Simulation summary

crystal; system; functional; remark; result
amorphous Ga-Zn-O with Ga:Zn = 5:1; "O atom (bonded to 3 Ga; 1.57 Å from the defect) at interstitial H (charge +1; as a hydroxyl; nearest metals Ga at 2.5 Å, Ga at 2.6 Å, Ga at 2.6 Å, Ga at 2.7 Å and Ga at 3.3 Å)"; r²SCAN; "such values missed their lab check; a learned potential made the glass; includes a lasting rearrangement of the glass"; "¹⁷O C_Q -3.04 MHz; η (EFG) 0.77"
amorphous InGaZnO4; "O atom (bonded to 2 Ga and 2 Zn; 2.77 Å from the defect) at an O vacancy holding one H (charge -1; as H on metal; the missing O was bonded to 1 In and 2 Ga; nearest metals Ga at 1.7 Å, Ga at 1.8 Å, In at 2.4 Å, Zn at 2.8 Å and Zn at 3.2 Å)"; LAK on r2SCAN geometries; "such values missed their lab check; a learned potential made the glass; metals trap two of the electrons, and in HSE06 such forms are almost never as stable as charge +1"; ¹⁷O C_Q -3.95 MHz